DFT results

## monoclinic AsCd2P3Sn2 (No. 5)
mTASK results
hole effective mass (harmonic mean over directions): 0.193 m0

## tetragonal Al2Se4Te (No. 87)
MS2 results
hole effective mass (harmonic mean over directions): 0.969 m0

## Au3VTe4 (P-43m)
LDA results
hole effective mass (harmonic mean over directions): 0.257 m0
Voigt–Reuss–Hill shear modulus: 15.42 GPa
Hill-averaged Young's modulus: 39.77 GPa
elastic tensor component C11: 53.39 GPa
elastic tensor component C12: 20.60 GPa

## cubic B3GaN4 (No. 215)
r²SCAN results
hole effective mass (harmonic mean over directions): 0.640 m0
maximum phonon frequency at Γ (simulation cell): 1039 1/cm
ΔH_mix relative to GaN (F-43m) and BN (F-43m): 345.4 meV atom⁻¹